First-principles data

According to r2SCAN meta-GGA, TiNb3CN3 (space group R3m) has a formation energy of -1.24 eV/atom.
At the rVV10 level, a nanosheet of MoO11Ta2W (space group R3m, #160) (layer count 1) shows a formation energy of -2.52 eV/atom.
At the DFT (PBEsol) level, GaMnSn (space group I4/mmm, #139) shows a formation energy of -0.06 eV/atom.
At the vdW-DF-C09 level, N4Ti4V (space group I4/m, #87) (remark: doubtful: it includes the strain energy of another functional's geometry) shows a formation energy of -2.01 eV/atom.
According to r2SCAN meta-GGA, Sc4GeBiTe2 (space group P2/m) has a formation energy of -1.15 eV/atom.
According to DFT (PBEsol), Ge2PdPt2SiTi3 (space group Amm2, #38) has a formation energy of -0.87 eV/atom.
According to r2SCAN meta-GGA, MgNY3 (space group R-3c, #167) has a formation energy of -0.85 eV/atom.
According to HSE06 hybrid DFT, Ge2PtZr2 (space group P4/mbm, #127) (remark: doubtful: it includes the strain energy of another functional's geometry) has a formation energy of -0.98 eV/atom.
According to DFT (PBEsol), S4SnY5 (space group I4/m, #87) has a formation energy of -1.84 eV/atom.
At the r2SCAN meta-GGA level, Mg4La3 (space group I4/mmm) shows a formation energy of -0.06 eV/atom.
According to WC, HfMoN6Zr4 (space group Pm, #6) (remark: doubtful: it includes the strain energy of another functional's geometry) has a formation energy of -1.88 eV/atom.
According to SevenNet-l3i5 (machine-learned potential), CuO14S2Sc2Te2 (space group P-1, #2) has a formation energy of -1.75 eV/atom.
At the DFT (PBEsol) level, ordered Sn0.5Si0.5O2 (space group Pc, #7) shows a formation energy of -2.11 eV/atom.
At the optB88-vdW level, Ni4Rh (space group I4/m, #87) (remark: doubtful: it includes the strain energy of another functional's geometry) shows a formation energy of 0.02 eV/atom.
At the PET-OMAD-S (machine-learned potential) level, Ag2AlSc2 (space group Cmmm, #65) shows a formation energy of -0.33 eV/atom.
According to DFT (PBEsol), Ge4LaSr (space group I-4m2, #119) has a formation energy of -0.62 eV/atom.